Q: What does DFT (PBE) give for the (010) surface of Nb2Se3 (P21/m) (3.4 Å film)?
A: The average distance from each atom to its closest neighbor is 2.524 angstrom, the distance between the top and bottom atomic planes of the slab is 3.237 angstrom and the minimum nearest-neighbour distance is 2.488 angstrom.

Q: What does DFT (PBE) give for lithium silver chloride (Li4AgCl5) (I4/mmm)?
A: The incompressibility is 32 GPa.

Task: estimate the optB86b-vdW result for the point defect Al_Sn in zirconium nickel tin (ZrNiSn) (I-4m2) (under -1% of biaxial strain in the (001) plane, 1 in 8).
Answer: energy of substitution 0.9 eV

Task: estimate the EAM (force field) result for ordered W0.5Mo0.5Al3 (P-1) (remark: doubtful: it relaxed to a cell whose proportions differ from the given one's by over 8%).
Answer: V/N 17 Å3/atom

Task: estimate the DFT (LDA) result for Ag2Sb2Te3Se (I4/mmm) (remark: doubtful: it includes the strain energy of another functional's geometry).
Answer: ΔH_mix relative to AgSbTe2 (P4/mmm) and AgSbSe2 (P4/mmm) 5.557 meV per atom

Q: What does PET-OMat-S (machine-learned potential) give for ordered PbSe0.8Te0.2 (R-3m) (remark: without LO-TO splitting)?
A: The highest Γ-point phonon frequency is 147 cm⁻¹.

Q: What does SevenNet-l3i5 (machine-learned potential) give for the (0001) surface of Zr3C2 (R-3c) (5.4 Å film)?
A: The surface energy σ is 1.6 J m⁻².

Q: What does WC give for the (100) surface of ZrCuSi2 (P4/nmm) (5.5 Å film)?
A: The E_vac − EF is 4.1 eV.

Q: What does PET-OMat-S (machine-learned potential) give for intermetallic Co5Pt (P2/m)?
A: The V/N is 12 Å3/atom.

Q: What does DFT (PBE) give for intermetallic W5Mo2(100) (Fmmm) (4.8 Å film)?
A: The E_vac − EF is 4.2 eV.

Q: What does PW91 give for YRe2GeC (Cmcm)?
A: The V/N is 16 Å3/atom.

Task: estimate the PBE+D3(BJ) result for WSSe (Cm).
Answer: unit-cell parameter a 25.57 angstrom, unit-cell edge length b 3.215 angstrom, lattice parameter c 5.564 angstrom, crystal density 8.777 g/cm³, average distance from each atom to its closest neighbor 2.449 angstrom and conventional unit-cell parameter β 102.6 deg

Task: estimate the DFT (LDA) result for ordered Cd0.5Mg0.5S0.5Te0.5 (P3m1) (remark: doubtful: it includes the strain energy of another functional's geometry).
Answer: formation energy -0.8 eV atom⁻¹

Task: estimate the r2SCAN+rVV10 result for a (010) slab of barium palladium oxide (Ba2PdO3) (Immm) (8.3 Å film).
Answer: theoretical Eg 0.5 eV

Task: estimate the MACE-MPA-0 (machine-learned potential) result for the neutral point defect Va_O (next to 3 Cu and 1 Zn) in copper zinc oxide (CuZnO2) (P3m1) (36-atom cell, from the pure elements).
Answer: ΔEf 1.6 eV

Q: What does DFT (PBE) give for the point defect Al_Sn in SnSi2CGe2 (P3m1) (1 in 4) (remark: doubtful: it includes the strain energy of another functional's geometry)?
A: The energy of substitution is -0.9 eV.